At the HSE06-D3(BJ)//r2SCAN+rVV10 level, the etch step (*Ge)2(*SiH)Ge• + HF(g) → (*Ge)2(*SiH)GeF + H(g) (the dangling bond taking F from HF) on Si₀.₅Ge₀.₅(100)-(2×1):H (one H per dimer atom) (A_cell = 1.22 nm²) (remark: its k-points omit Γ, so the gap may be too wide; one random arrangement of the alloy) shows a calculated band gap of the thin slab before the reaction step, including surface states of 1.23 eV, a highest occupied level of the slab relative to the vacuum level before reaction of -5.17 eV, an E_LUMO − E_vac of the slab before reaction of -3.94 eV, a calculated electronic band gap of the thin slab model at the end of the step, including surface states, with any evolved gas removed of 2.04 eV, a slab HOMO energy vs. vacuum after reaction, with any gas-phase product removed of -5.60 eV and a lowest unoccupied eigenvalue of the reacted slab, referenced to the vacuum level, with no gas-phase products present of -3.56 eV.
According to DFT (PBEsol), the band of the bend of SiH bonded to three Si (2 modes per cell) at the reacting site before the step BH3(g) + H* → BH2* + H2(g) (at a surface Ge atom next to Si) on H-covered Si(001)-2×1 (2.4 nm² cell) (remark: not checked against measurements) has an IR intensity per cell from the dynamic dipole normal to the surface of 0.1 km/mol.
According to rev-vdW-DF2, the β-hydrogen elimination Ru(C2H5)Cp(CO)2* → Ru(C2H4)Cp(CO)2* + H* over Ru(0001) precovered with 7.5 CO per nm² (slab cell with a surface area of 1.59 nm²) (remark: this method missed its lab check on clean surfaces' barriers) has an activation barrier relative to the adsorbed reactant of 0.92 eV, an Ea,app (from the gas-phase reactant) of -1.58 eV and a change in transition-state energy from the clean surface, with both energies relative to the gas of 0.53 eV.
At the PBEsol at r2SCAN's lattice level, the complex formed by Sr at the Zr position and Si at the Zr position in monoclinic ZrO₂ (charge -2, C1 symmetry, local vibrational mode: the 2nd highest of 3, mainly a stretch of O-Si) (remark: its lab check passed, but had no case like this; the structure may be metastable in r2SCAN) shows an ω_harm of 893 cm⁻¹.
According to HSE06 hybrid DFT, Ga on Hf's site next to interstitial H in HfZrO4 (space group Pc) (an ordered alloy, in its lowest form at each charge) (remark: not checked against measurements) has a (0/-2) charge transition level above the VBM at -1.5% hydrostatic volume change of 4.339 eV, a (0/-2) charge transition level above the VBM at +1.5% hydrostatic volume change of 4.300 eV, a (0/-2) charge transition level above the VBM at -2% biaxial strain in the (001) plane of 4.355 eV, a (0/-2) charge transition level above the VBM at +2% biaxial strain in the (001) plane of 4.268 eV, a defect level E(0/-2) − Ev, uniaxially stressed along [100] to -1% strain of 4.272 eV and a defect level E(0/-2) − Ev, uniaxially stressed along [100] to +1% strain of 4.360 eV.
At the optB88-vdW//rev-vdW-DF2 level, Ir(MeCp)(chd) adsorbed on Ir(211) precovered with 7.7 O per nm² (1.82 nm² cell, chd: 1,3-cyclohexadiene) (remark: the same calculation in rev-vdW-DF2 missed its lab check on clean surfaces; an adsorbate's ring lies on the surface, and has nearly left its metal; an adsorbed state may be short-lived) shows an Ead (negative = bound) of -2.35 eV.
According to LAK on r2SCAN geometries, GaN (P63mc) with In on 6.25% of the Ga sites (2.7×10²¹ cm⁻³) (periodic array of neutral dopants, at the undoped r2SCAN lattice, no spin-orbit coupling) (remark: the same calculation in HSE06 missed its lab check) has a calculated change in Eg with doping (host-like valence edge to host-like conduction edge) of -0.143 eV.
According to rev-vdW-DF2, the reaction C2H2* + O* → CHC* + OH* on Rh(100) has a stretched C-H bond length in the TS geometry (bond breaking) of 1.36 Å, a hydrogen-oxygen distance in the activated complex (bond being formed) of 1.34 Å, a magnitude of the imaginary frequency at the transition state in the rigid-slab approximation of 1668 cm⁻¹, a net charge on the adsorbate at the saddle point (Bader partitioning) of -0.96 e and a ZPE correction to the forward barrier of -0.13 eV.
According to HISS, the complex formed by Li at the Zn position and Al at the Ga position in monoclinic ZnGaInO₄ (space group P2/m, #10) (ordered-cation model, N↑ − N↓ equivalent to 2 μB at q = +1 and 1 μB at q = 0) (remark: the pair isn't bound at some charges) has a mass-weighted structural difference ΔQ = (Σ mi ΔR_i²)^½ between charge states +1 and 0 of 2.99 amu^½ Å and a largest atomic displacement between the +1 and 0 charge states of 0.17 Å.
According to transition-state theory on rev-vdW-DF2//r2SCAN+rVV10, the ligand transfer F* + Hhfac → hfac* + HF, which hands hfac to a top Sn atom (originally bonded to 5 O and 1 F) on fluorinated (110) surface of rutile SnO₂ bearing 9.3 F atoms per nm² (1.29 nm² slab cell) (remark: r2SCAN+rVV10 missed its lab check on barriers; a lower path may exist; sensitive to the slab's thickness; the products lie above the transition state) has a lg(k/s⁻¹) at 150 °C, reactant already adsorbed of 1.4, a lg(k/s⁻¹) at 250 °C, reactant already adsorbed of 3.5 and a lg(k/s⁻¹) at 350 °C, reactant already adsorbed of 4.9.
According to HSE06 hybrid DFT, the complex formed by Ti at the Al position and Li at the Al position in AlN (charge -2, spin 1/2, about Cs symmetry, nucleus: Al with 4 N at 1.83 to 1.90 Å, 2.95 Å from the atom with the most spin, mean of 2 alike) has an e²qQ/h of ²⁷Al of -6.06 MHz, an electric field gradient asymmetry parameter of 0.24, a local spin population from Voronoi analysis of 0.005 electrons, a l = 0 projected spin population in the atom's PAW sphere of 0.001 electrons, a l = 1 component of the spin population in the atom's PAW sphere of 0.001 electrons and an atomic d spin population ρd (PAW sphere) of 0.001 electrons.
At the rev-vdW-DF2 level, Pd_ad on free-standing ML GaS (remark: not checked against measurements) shows a neutral defect formation energy referenced to fcc Pd of 1.90 eV.